Calculated properties

Crystal	Space group	Method	Remark	Energy of mixing from Mg2Zn3Al and Li2Zn3Al in the R-3m structure [meV/atom]
Al2 Li3 Mg1 Zn6	R3m	PBEsol	doubtful	-15.25